DFT results

* AgAs2 (Pca21): Boltzmann equation in r2SCAN off-diagonal share of the lattice thermal conductivity at room temperature from r2SCAN Boltzmann transport 20.86 %, lattice thermal conductivity anisotropy ratio κ_max/κ_min at room temperature (BTE, r2SCAN) 1.75, lowest directional κ_L at room temperature (r2SCAN, phonon BTE) 0.47 W/(m K), mean relative phonon linewidth at room temperature (BTE, r2SCAN) 4.19 %, directionally averaged lattice thermal conductivity κ_L at room temperature from the r2SCAN phonon BTE 0.71 W/(m K)
* Ru2TiGe (P6_3/mmc, No. 194): Boltzmann equation in r2SCAN+rVV10 off-diagonal share of the lattice thermal conductivity at room temperature from r2SCAN Boltzmann transport 10.71 %, mean relative phonon linewidth at room temperature (BTE, r2SCAN) 4.29 %
* Al2(CN2)3 (R-3c, No. 167): Boltzmann equation in r2SCAN off-diagonal share of the lattice thermal conductivity at room temperature from r2SCAN Boltzmann transport 4.69 %, lattice thermal conductivity anisotropy ratio κ_max/κ_min at room temperature (BTE, r2SCAN) 1.48, lowest directional κ_L at room temperature (r2SCAN, phonon BTE) 12.83 W/(m K), mean relative phonon linewidth at room temperature (BTE, r2SCAN) 1.11 %, average κ_L (r2SCAN, 300 K) 14.9 W/(m K)
* scheelite-type YAsO4: Boltzmann equation in r2SCAN off-diagonal share of the lattice thermal conductivity at room temperature from r2SCAN Boltzmann transport 2.60 %, lattice thermal conductivity anisotropy ratio κ_max/κ_min at room temperature (BTE, r2SCAN) 1.47, lowest directional κ_L at room temperature (r2SCAN, phonon BTE) 8.85 W/(m K), mean relative phonon linewidth at room temperature (BTE, r2SCAN) 1.06 %, directionally averaged lattice thermal conductivity κ_L at room temperature from the r2SCAN phonon BTE 11.65 W/(m K)
* Sc2IrO6 (P4_2/mnm, No. 136): Boltzmann equation in r2SCAN off-diagonal share of the lattice thermal conductivity at room temperature from r2SCAN Boltzmann transport 2.52 %, mode-averaged phonon linewidth normalized by frequency at room temperature with the r2SCAN meta-GGA 1.6 %
* GeSi (P21): Boltzmann equation in r2SCAN off-diagonal share of the lattice thermal conductivity at room temperature from r2SCAN Boltzmann transport 0.48 %, lattice thermal conductivity anisotropy ratio κ_max/κ_min at room temperature (BTE, r2SCAN) 1.13, lowest directional κ_L at room temperature (r2SCAN, phonon BTE) 30.79 W/(m K), mean relative phonon linewidth at room temperature (BTE, r2SCAN) 0.34 %, average κ_L (r2SCAN, 300 K) 32.9 W/(m K)
* CuAlO2 (I-4m2, No. 119): Boltzmann equation in r2SCAN off-diagonal share of the lattice thermal conductivity at room temperature from r2SCAN Boltzmann transport 0.41 %, lattice thermal conductivity anisotropy ratio κ_max/κ_min at room temperature (BTE, r2SCAN) 1.01, lattice thermal conductivity along the least conductive direction at room temperature (r2SCAN) 27.8 W/(m K), mean relative phonon linewidth at room temperature (BTE, r2SCAN) 1.83 %, directionally averaged lattice thermal conductivity κ_L at room temperature from the r2SCAN phonon BTE 27.89 W/(m K) [experiment: CuAlO2 (delafossite, R-3m): thermal conductivity 3.5 W/(m K) (298 K)]
* Li2CuVSe2S2 (Pmm2, No. 25): Boltzmann equation in r2SCAN off-diagonal share of the lattice thermal conductivity at room temperature from r2SCAN Boltzmann transport 2.17 %, ratio of the largest to the smallest principal lattice thermal conductivity at room temperature calculated with r2SCAN 4.6, lattice thermal conductivity along the least conductive direction at room temperature (r2SCAN) 1.91 W/(m K), mode-averaged phonon linewidth normalized by frequency at room temperature with the r2SCAN meta-GGA 2.6 %, directionally averaged lattice thermal conductivity κ_L at room temperature from the r2SCAN phonon BTE 4.29 W/(m K)
* LiBe2AlGe4S8Cl8 (C2): Boltzmann equation in r2SCAN off-diagonal share of the lattice thermal conductivity at room temperature from r2SCAN Boltzmann transport 30.00 %, lattice thermal conductivity anisotropy ratio κ_max/κ_min at room temperature (BTE, r2SCAN) 1.45, lowest directional κ_L at room temperature (r2SCAN, phonon BTE) 0.49 W/(m K), mean relative phonon linewidth at room temperature (BTE, r2SCAN) 2.40 %, average κ_L (r2SCAN, 300 K) 0.63 W/(m K)
* V2CrMnSi (P2_12_12_1, No. 19): Boltzmann equation in r2SCAN off-diagonal share of the lattice thermal conductivity at room temperature from r2SCAN Boltzmann transport 5.00 %, mean relative phonon linewidth at room temperature (BTE, r2SCAN) 0.90 %
* MnGeO4 (P2/c): Boltzmann equation in r2SCAN off-diagonal share of the lattice thermal conductivity at room temperature from r2SCAN Boltzmann transport 1.10 %, mean relative phonon linewidth at room temperature (BTE, r2SCAN) 0.81 %
* Ca3Bi2Te6 (R-3m, No. 166): Boltzmann equation in r2SCAN+rVV10 off-diagonal share of the lattice thermal conductivity at room temperature from r2SCAN Boltzmann transport 8.63 %, mean relative phonon linewidth at room temperature (BTE, r2SCAN) 1.48 %, directionally averaged lattice thermal conductivity κ_L at room temperature from the r2SCAN phonon BTE 1.95 W/(m K)